We ran r²SCAN+rVV10 on Sb-doped polar orthorhombic ZrO2 (Pca2₁) with Sb on 6.25% of cation sites and charge-compensating vacancies on 1.56% of O sites (cell relaxed to zero stress, single Zr30Sb2O63 SQS, all units switched together through Pbcm, oxygen penetrating the cation planes) and found that its VTS per cation is 33.43 Å3 and its computed band gap (at the transition state) is 2.57 eV.

We ran ωB97X-D3(BJ) on gaseous Sn(CH2Ph)Cl3⁺ (doublet, cation of: (benzyl)trichlorotin) and found that its zero-point energy is 3.335 eV.

We ran HSE06-D3//r²SCAN+rVV10 on 3-hexyne adsorbed on dried amorphous SiO2, with strained, exposed Si and 1.4 free OH per nm² (coverage 0.69 per nm², reacted: 1 of its C on 1 Si, 1 of its C on 1 O, inserted into a surface bond, and in the surface 1 Si-O bond opened) (remark: the same calculation in r2SCAN+rVV10 missed its lab check; one small patch, and a learned potential made the glass; the surface is metastable, as it has a lower form; other products may be lower) and found that its adsorption energy of the reacted state relative to the gas-phase molecule (negative if exothermic) is -2.18 eV.

We ran rev-vdW-DF2//r²SCAN+rVV10 on the reaction C (adatom) + Si (top layer) → C (top layer) + Si (adatom) (an adatom's exchange into the top layer) on clean Si(001)-2×1, strained by +3.0% in its plane (2.51 nm² cell) (remark: not checked against measurements; a bare dimer is flat rather than buckled in some state; on this stretched face a flat dimer may be lower) and found that its E_act is 0.89 eV and its activation energy of the reverse reaction is 1.13 eV.

We ran r²SCAN+rVV10 on calcium-doped ZnO, rocksalt phase, doping level 8.33% of cation sites (zero pressure, one Zn44Ca4O48 SQS) and found that its mean Bader charge on Zn atoms is 1.33 e, its mean Bader charge on Ca atoms is 1.52 e and its mean Bader charge on O atoms is -1.34 e.

When atomic O adsorbed on Ni/Si-terminated NiSi(010) (axes b < a < c) is calculated with RPBE//rev-vdW-DF2 (remark: the same calculation in rev-vdW-DF2 missed its lab check), the formation energy w.r.t. H2O(g) + H2(g) is -0.88 eV.

We ran scalar-relativistic r²SCAN on the Si–Ta pair (neutral atoms, isolated) (lowest electronic state obtained, classical binary collision, repulsive part of the potential only, energy in the centre-of-mass frame) (remark: not checked against measurements) and found that its momentum-transport cross section for collisions at 100 eV is 3.91 Å², its momentum-transport cross section for collisions at 300 eV is 2.41 Å², its momentum-transport cross section for collisions at 1000 eV is 1.24 Å² and its momentum-transport cross section for collisions at 3000 eV is 0.631 Å².

We ran LAK ΔSCF on r²SCAN geometries on an O atom (of a hydroxyl; neighbours Ga at 1.91 Å (which has 4 O), Zn at 2.06 Å (3 O), Zn at 2.46 Å (5 O); H at 0.983 Å; 0.98 Å from the defect) at interstitial H (charge -1; as a hydroxyl; nearest metals Ga at 2.4 Å, Zn at 2.5 Å, Zn at 2.6 Å, Ga at 2.8 Å and Ga at 3.0 Å) in non-crystalline In–Ga–Zn oxide with [In]:[Ga]:[Zn] = 1:1:4 (remark: a learned potential made the glass; it may ionize in a larger cell; metals trap two of the electrons, and in HSE06 such forms are almost never as stable as charge +1; without the cell's charged background, about 0.2 eV higher per unit of positive charge) and found that its O 1s BE shift vs. mean O BE of the defect-free film is 1.23 eV.

When a Zn atom (with a share of the trapped electrons; neighbours O at 1.94, 1.96 and 2.09 Å; nearest metal In at 2.66 Å; 1.96 Å from the defect) at an O vacancy (charge 0; the missing O was bonded to 1 In, 2 Ga and 1 Zn; nearest metals In at 1.6 Å, Zn at 2.0 Å, Ga at 2.3 Å, Ga at 2.5 Å and Ga at 2.8 Å) in InGaZnO4 (amorphous) is calculated with HSE06 on r²SCAN geometries (remark: such values missed their lab check; a learned potential made the glass), the ⁶⁷Zn C_Q is 12.5 MHz and the EFG tensor asymmetry is 0.76.

We ran rev-vdW-DF2 on Al(N(CH3)2)Cl* on Al-terminated Al3Ta(110) and found that its minimum adsorbate–surface Al–Ta distance is 2.64 Å, its shortest adsorbate-surface Al-Al bond length is 2.77 Å, its minimum adsorbate–surface N–Al distance is 2.03 Å, its Al-N bond length of the adsorbed species is 1.95 Å, its C-N bond length of the adsorbed species is 1.48 Å and its Al-Cl bond length of the adsorbed species is 2.16 Å.

We ran PBEsol on a single Rh vacancy on Al-terminated RhAl(111) (CsCl type) (most stable termination, unreconstructed) (remark: not checked against measurements; this ideal face wouldn't be stable in equilibrium) and found that its effective formation energy at 300 °C relative to the stoichiometric bulk crystal is 0.63 eV.

When gaseous ZnMe(OH) (name: hydroxo(methyl)zinc) is calculated with ωB97X-D3(BJ), the interatomic distance d(Zn-C) is 1.922 Å, the interatomic distance d(Zn-O) is 1.782 Å and the C–Zn–O angle is 176 degrees.